When an In atom (with a share of the trapped electrons; neighbours O at 2.08, 2.11, 2.21 and 2.27 Å; nearest metal In at 3.03 Å; 2.26 Å from the defect) at an O vacancy holding one H (charge -1; as H on metal; the missing O was bonded to 2 In and 1 Ga; nearest metals In at 1.9 Å, Ga at 2.1 Å, In at 2.3 Å, Zn at 2.7 Å and Zn at 3.2 Å) in amorphous indium gallium zinc oxide with an atomic ratio of In:Ga:Zn = 2:1:1 is calculated with LAK on r2SCAN geometries (remark: such values missed their lab check, which had only other elements; a learned potential made the glass; it may ionize in a larger cell; metals trap two of the electrons, and in HSE06 such forms are almost never as stable as charge +1), the quadrupole coupling C_Q of ¹¹⁵In is 207 MHz and the field-gradient asymmetry η is 0.07.